Calculated properties

initially bare MgO(100), after adsorbing 17.0 HF per nm², removal of one surface atom as MgF2(g), 1.41 nm² cell / HSE06//r2SCAN+rVV10 (remark: not checked against measurements; a rebuilt layer, which a real surface needn't reach; an upper bound) / minimum removal energy over the sites sampled, any ligands coming from the surface 3.39 eV